Task: estimate the DFT-r2SCAN result for the (001) facet of Ga2 La1 Ni1 [Cmmm] (top layer Ni2Ga3, then La2Ga).
Answer: work function Φ 4.55 eV

Q: What does DFT-r2SCAN give for the (001) surface of La3AlCrS7 [P21] (ending in S over S and La, from the bulk band edges)?
A: The EA is 3.92 eV.